r2SCAN+rVV10 predicts that ordered Mg0.5Cd0.5Se (space group I-42d, #122) (temperature: 300) has a lattice thermal conductivity along c at 300 K by the Boltzmann equation in r2SCAN of 5.17 W/(m K). r²SCAN predicts that AgHg2AlTe4 (space group I-4) (temperature: 300, grain: 20) has a lattice thermal conductivity along c at 300 K by the Boltzmann equation in r2SCAN of 0.70 W/(m K).